First-principles data

formula	space group	method	result
SnSb7	R-3	PET-MAD-S 1.6 (machine-learned potential)	shear modulus (Hill average) 19.89 GPa; Young's modulus (Hill average) 50.59 GPa
GaAl3B2N6	P1	PET-MAD-S 1.6+D3(BJ) (machine-learned potential)	shear modulus (Hill average) 161.9 GPa; Young's modulus (Hill average) 399.8 GPa; Poisson's ratio (Hill average) 0.234; Vickers hardness (empirical estimate) 24.45 GPa; longitudinal speed of sound in a polycrystal 10.72 km/s; transverse speed of sound in a polycrystal 6.313 km/s
GePbCSn	P3m1	PET-OMat-S (machine-learned potential)	shear modulus (Hill average) 10.80 GPa; Young's modulus (Hill average) 30.32 GPa; elastic constant C11 107.9 GPa; elastic constant C12 43.59 GPa; elastic constant C13 28.86 GPa; elastic constant C33 71.98 GPa
Ta3HfC4	Pm-3m	DFT (PBE)	shear modulus (Hill average) 224.0 GPa; Young's modulus (Hill average) 540.3 GPa; elastic constant C11 699.0 GPa; elastic constant C12 109.7 GPa; elastic constant C44 186.3 GPa; Poisson's ratio (Hill average) 0.206
ZnAl2HfO6	P-3m1	MACE-MPA-0+D3(BJ) (machine-learned potential)	shear modulus (Hill average) 70.90 GPa; Young's modulus (Hill average) 180.0 GPa; elastic constant C11 305.9 GPa; elastic constant C12 122.2 GPa; elastic constant C13 62.54 GPa; elastic constant C33 154.4 GPa
NiPtFeMn	Cmmm	PET-OMat-S (machine-learned potential)	shear modulus (Hill average) 104.0 GPa; Young's modulus (Hill average) 207.5 GPa; Poisson's ratio (Hill average) -0.002; longitudinal speed of sound in a polycrystal 4.077 km/s; transverse speed of sound in a polycrystal 2.885 km/s; elastic Debye temperature 405.4 K
NbTaC2	R3m	PET-OMAD-S (machine-learned potential)	shear modulus (Hill average) 63.97 GPa; Young's modulus (Hill average) 174.9 GPa; elastic constant C11 316.1 GPa; elastic constant C12 177.5 GPa; elastic constant C13 166.7 GPa; elastic constant C33 321.6 GPa
Bi2TeSe	P3m1	PBE+D3(BJ)	shear modulus (Hill average) 24.19 GPa; Young's modulus (Hill average) 60.71 GPa; elastic constant C11 82.13 GPa; elastic constant C12 22.55 GPa; elastic constant C13 29.56 GPa; elastic constant C33 50.53 GPa
AlCu2ScO4	P-3m1	DFT (PBE)	shear modulus (Hill average) 55.92 GPa; Young's modulus (Hill average) 148.9 GPa; elastic constant C11 216.1 GPa; elastic constant C12 75.04 GPa; elastic constant C13 94.77 GPa
Al3Cu3Ni	Cm	PET-OMat-S (machine-learned potential)	shear modulus (Hill average) 41.12 GPa; Young's modulus (Hill average) 111.7 GPa
Sn2S3Se	P3m1	PBE+D3(BJ)	shear modulus (Hill average) 22.21 GPa; Young's modulus (Hill average) 55.11 GPa; elastic constant C11 119.6 GPa; elastic constant C12 32.00 GPa; elastic constant C13 14.52 GPa
LuLaSi2O7	C2	SevenNet-0 (machine-learned potential)	shear modulus (Hill average) 49.80 GPa; Young's modulus (Hill average) 132.2 GPa; Poisson's ratio (Hill average) 0.327; longitudinal speed of sound in a polycrystal 6.031 km/s; transverse speed of sound in a polycrystal 3.057 km/s; elastic Debye temperature 426.8 K